Silicon replacing niobium (Si_Nb) in niobium diboride (NbB₂) in P3̄m1 (1 in 18) was studied in DFT (PBEsol), where its substitution energy equals 4.70 eV.
Selenium replacing sulfur (Se_S) (3-fold site) in stibnite antimony trisulfide (1 in 24) was studied in HSE06+D3(BJ) (remark: doubtful: it includes the strain energy of another functional's geometry), where its substitution energy equals 0.19 eV.
Within hybrid DFT (HSE06), germanium replacing phosphorus (Ge_P) (site 4 of 5) in In₅GaP₅As in P3m1 (1 in 20) (remark: doubtful: it includes the strain energy of another functional's geometry) is found to have a substitution energy of 1.72 eV.
Within DFT (r2SCAN), magnesium replacing silver (Mg_Ag) in AgSnBi in F4̄3m (1 in 8) is found to have a substitution energy of -0.48 eV.
Indium replacing gallium (In_Ga) (site 4 of 6) in Ga₂PSb in P1 (1 in 12) was studied in optB86b-vdW (remark: doubtful: it includes the strain energy of another functional's geometry), where its substitution energy equals 0.39 eV.
As substituting for Ge (site 2 of 7) in SnGe6 in Imm2 (1 in 24) was studied in PET-OMat-S (machine-learned potential), where its substitution energy equals 0.21 eV.
Indium replacing gallium (In_Ga) in Ca₂Mg₃Ga in R3̄m (1 in 4) was studied in OFR2 (remark: doubtful: it includes the strain energy of another functional's geometry), where its substitution energy equals -0.25 eV.
Indium replacing cadmium (In_Cd) (site 1 of 6) in Cd₆ZnS₂Se₅ in R3m (1 in 24) was studied in PET-OMat-S+D3(BJ) (machine-learned potential), where its substitution energy equals 0.24 eV.
Within r²SCAN+D3(BJ)-ATM+SOC, sulfur replacing phosphorus (S_P) in ZnGePAs in Cc (1 in 8) (remark: doubtful: it includes the strain energy of another functional's geometry) is found to have a substitution energy of 0.39 eV.
Pt substituting for Zn in rock-salt ZnO in Fm-3m (1 in 27) was studied in SevenNet-0 (machine-learned potential), where its substitution energy equals 3.47 eV.
Germanium replacing gallium (Ge_Ga) (site 4 of 6) in Ga₃P₂As in P3m1 (1 in 18) was studied in PET-OMat-S (machine-learned potential), where its substitution energy equals 1.19 eV.
Within DFT (PBEsol), yttrium replacing thorium (Y_Th) in Th3P4-type Th₃As₄ (1 in 12) is found to have a substitution energy of 0.34 eV.